Computed values

Crystal & Space group & Theory & Mean Bader basin volume (Y) [Å³] & Mean Bader basin volume (Ag) [Å³] & Mean Bader basin volume (Ga) [Å³] \\
\hline
Y3Ag3Ga8 intermetallic & Immm, #71 & r²SCAN & 16.4 & 19.9 & 19.3 \\